Calculated properties

In$_2$SnSTe$_2$ (P3m1, #156) by r2SCAN+SOC (remark: doubtful: it includes the strain energy of another functional's geometry) => formation energy -0.36 eV/atom
Ce$_2$MnCuSi$_4$ (Amm2, #38) by DFT (r2SCAN) (remark: doubtful: it includes the strain energy of another functional's geometry) => formation energy -0.54 eV/atom